{"formula": "Ni2AuSn4", "sg": "R-3m", "xc": "r2SCAN", "superconducting critical temperature T_c at μ* = 0.10 [K]": 0.00, "superconducting critical temperature T_c at μ* = 0.16 [K]": 0.00}
{"formula": "Ti2Ni-type PdMg2", "xc": "r2SCAN", "superconducting critical temperature T_c at μ* = 0.10 [K]": 0.00, "superconducting critical temperature T_c at μ* = 0.16 [K]": 0.00}
{"formula": "RuO3", "sg": "P6322, no. 182", "xc": "r2SCAN", "superconducting critical temperature T_c at μ* = 0.10 [K]": 0.00, "superconducting critical temperature T_c at μ* = 0.16 [K]": 0.00}
{"formula": "Sn2Zr3ScC2", "sg": "P3m1, no. 156", "xc": "r2SCAN", "superconducting critical temperature T_c at μ* = 0.10 [K]": 0.32, "superconducting critical temperature T_c at μ* = 0.16 [K]": 0.00}
{"formula": "AlGaCo", "sg": "Pnma, no. 62", "xc": "r2SCAN", "superconducting critical temperature T_c at μ* = 0.10 [K]": 0.00, "superconducting critical temperature T_c at μ* = 0.16 [K]": 0.00}
{"formula": "Pd4La3Si4", "sg": "Immm, no. 71", "xc": "r2SCAN", "superconducting critical temperature T_c at μ* = 0.10 [K]": 5.4, "superconducting critical temperature T_c at μ* = 0.16 [K]": 2.9}
{"formula": "Sc2SiTe", "sg": "R-3m, no. 166", "xc": "r2SCAN", "superconducting critical temperature T_c at μ* = 0.10 [K]": 0.00, "superconducting critical temperature T_c at μ* = 0.16 [K]": 0.00}
{"formula": "marcasite-type RuN2", "xc": "r2SCAN", "superconducting critical temperature T_c at μ* = 0.10 [K]": 8.1, "superconducting critical temperature T_c at μ* = 0.16 [K]": 3.4}
{"formula": "Ca2SnGe2", "sg": "P4/mbm", "xc": "r2SCAN", "superconducting critical temperature T_c at μ* = 0.10 [K]": 2.3, "superconducting critical temperature T_c at μ* = 0.16 [K]": 0.87}
{"formula": "ordered W0.75Mo0.25", "sg": "Fm-3m, no. 225", "xc": "PBEsol with spin–orbit coupling", "superconducting critical temperature T_c at μ* = 0.10 [K]": 0.00, "superconducting critical temperature T_c at μ* = 0.16 [K]": 0.00}
{"formula": "MAX-phase AlTi2N", "xc": "r2SCAN", "superconducting critical temperature T_c at μ* = 0.10 [K]": 0.00, "superconducting critical temperature T_c at μ* = 0.16 [K]": 0.00}
{"formula": "Al6PdRu5", "sg": "Immm, no. 71", "xc": "r2SCAN", "superconducting critical temperature T_c at μ* = 0.10 [K]": 0.00, "superconducting critical temperature T_c at μ* = 0.16 [K]": 0.00}
{"formula": "NiAs-type CuSn", "sg": "P63/mmc", "xc": "r2SCAN", "superconducting critical temperature T_c at μ* = 0.10 [K]": 0.19, "superconducting critical temperature T_c at μ* = 0.16 [K]": 0.00}
{"formula": "Ga2InAu2", "sg": "P63/mmc, no. 194", "xc": "PBEsol with spin–orbit coupling", "superconducting critical temperature T_c at μ* = 0.10 [K]": 0.77, "superconducting critical temperature T_c at μ* = 0.16 [K]": 0.18}
{"formula": "D022 NbPd3", "sg": "I4/mmm", "xc": "r2SCAN", "superconducting critical temperature T_c at μ* = 0.10 [K]": 0.00, "superconducting critical temperature T_c at μ* = 0.16 [K]": 0.00}
{"formula": "Ga2Ta3", "sg": "P4/mbm, no. 127", "xc": "r2SCAN", "superconducting critical temperature T_c at μ* = 0.10 [K]": 0.00, "superconducting critical temperature T_c at μ* = 0.16 [K]": 0.00}
{"formula": "NiYGe2", "sg": "Cmcm, no. 63", "xc": "r2SCAN", "superconducting critical temperature T_c at μ* = 0.10 [K]": 2.0, "superconducting critical temperature T_c at μ* = 0.16 [K]": 0.62}
{"formula": "Pt5YSb", "sg": "P4/mmm, no. 123", "xc": "r2SCAN", "superconducting critical temperature T_c at μ* = 0.10 [K]": 0.00, "superconducting critical temperature T_c at μ* = 0.16 [K]": 0.00}
{"formula": "Au4PdLa", "sg": "P-6m2, no. 187", "xc": "r2SCAN", "superconducting critical temperature T_c at μ* = 0.10 [K]": 1.4, "superconducting critical temperature T_c at μ* = 0.16 [K]": 0.67}
{"formula": "SrAu2Al2", "sg": "P4/nmm", "xc": "PBEsol with spin–orbit coupling", "superconducting critical temperature T_c at μ* = 0.10 [K]": 1.1, "superconducting critical temperature T_c at μ* = 0.16 [K]": 0.34}
{"formula": "Rh2SrGe2", "sg": "I4/mmm, no. 139", "xc": "r2SCAN", "superconducting critical temperature T_c at μ* = 0.10 [K]": 0.00, "superconducting critical temperature T_c at μ* = 0.16 [K]": 0.00}
{"formula": "RhThSi3", "sg": "I4mm, no. 107", "xc": "PBEsol with spin–orbit coupling", "superconducting critical temperature T_c at μ* = 0.10 [K]": 0.49, "superconducting critical temperature T_c at μ* = 0.16 [K]": 0.00}
{"formula": "Y4Sb3Te", "sg": "Pmmm, no. 47", "xc": "PBEsol with spin–orbit coupling", "superconducting critical temperature T_c at μ* = 0.10 [K]": 0.00, "superconducting critical temperature T_c at μ* = 0.16 [K]": 0.00}
{"formula": "In3Au3Sr", "sg": "Pmmn, no. 59", "xc": "r2SCAN", "superconducting critical temperature T_c at μ* = 0.10 [K]": 0.49, "superconducting critical temperature T_c at μ* = 0.16 [K]": 0.00}